DFT results

AgPS3 (C2/m), (110) surface, 5.7 Å film
functional: HSE06@PBE
calculated bandgap: 2.75 eV

chalcopyrite cadmium tin diphosphide(110) surface, 8.3 Å thick
functional: r²SCAN
electron affinity χ: 4.32 eV
lab value: CdSnP2 (chalcopyrite, I-42d): electron affinity = 4.41 eV

PtCoOSe(11-20) surface (R3m), 9.4 Å thick
functional: GGA-PBE
D(E) averaged from about 0.2 eV below to about 0.2 eV above EF: 0.820 states/eV per atom

NbWTe2S2, atomically thin sheet
functional: LDA
alloy formation energy referenced to the corresponding NbWS4 and NbWTe4 sheets: -12.71 meV per atom